Simulation summary

At the HSE06 level, Mn substituting for Fe (site 2 of 2) in CaFe2BiO6 (R3) (12.5% Mn) shows a net spin moment of the cell of 35 μB and a largest spin moment on one atom of 3.954 μB. According to r²SCAN, the point defect Pb_Sb in Cs3SbTe3 (R3m) (substituted fraction x = 1/4) has a net spin moment of the cell of 1 μB and a largest spin moment on one atom of 0.148 μB. According to r²SCAN, the point defect V_Zn (q = 0) (site 3 of 7) in Zn7S4Te3 (R3m) (42 atoms/cell) (remark: doubtful: the moment doesn't fit the electron count, so bands are partly filled on this k-mesh) has a net spin moment of the cell of 0.750 μB and a largest spin moment on one atom of 0.157 μB. At the TASK level, the point defect Ca_Tl in Hg2PdTl2Cl8 (C2/m) (substituted fraction x = 1/4) shows a net spin moment of the cell of 0.988 μB. According to PBEsol, the point defect Pd_Cu in Cu2AgPS4 (Pmn21) (12.5% Pd substitution) (remark: doubtful) has a net spin moment of the cell of 0.447 μB and a largest spin moment on one atom of 0.147 μB. According to r²SCAN, the point defect V_Sc (q = 0) (site 4 of 5) in InSc5YN7 (R3m) (42 atoms/cell) (remark: doubtful: the moment doesn't fit the electron count, so bands are partly filled on this k-mesh) has a net spin moment of the cell of 2.125 μB and a largest spin moment on one atom of 0.287 μB. According to r²SCAN, the point defect Mg_i (q = 0) in Mg2SeTe (R-3m) (52 atoms/cell) (remark: doubtful: the moment doesn't fit the electron count, so bands are partly filled on this k-mesh) has a net spin moment of the cell of 1 μB and a largest spin moment on one atom of 0.055 μB. According to r²SCAN+D3(BJ)-ATM, the point defect F_i (q = 0) in calcium fluoride (Pnma) (48 atoms/cell) has a net spin moment of the cell of 1 μB and a largest spin moment on one atom of 0.480 μB. According to r²SCAN, the point defect V_H (q = 0) in CrSc2H6 (Fm-3m) (36 atoms/cell) has a net spin moment of the cell of 1 μB. According to PBEsol, a neutral F interstitial in CsRbTeF6 (P3) (27-atom cell) has a net spin moment of the cell of 1 μB and a largest spin moment on one atom of 0.182 μB. At the PBEsol level, the point defect Cr_V in vanadium oxydifluoride (Cc) (substituted fraction x = 1/8) shows a net spin moment of the cell of 9 μB and a largest spin moment on one atom of 2.196 μB. At the HSE06 level, the point defect F_O (next to 2 Ca and 4 Sr) in CaSrO2 (P4/mmm) (substituted fraction x = 1/16) (remark: doubtful) shows a net spin moment of the cell of 0.000 μB and a largest spin moment on one atom of 0.000 μB.